When HfSnO$_{4}$ in Cmmm, no. 65 ((001) biaxial strain, ε = -3%) is calculated with DFT (r2SCAN), the lattice constant a is 6.566 Å, the lattice constant b is 6.615 Å, the lattice constant c is 3.268 Å, the density is 8.453 g/cm³, the mean distance to the nearest neighbour is 2.021 Å and the shortest distance from Sn to its first shell of neighbours is 2.011 Å.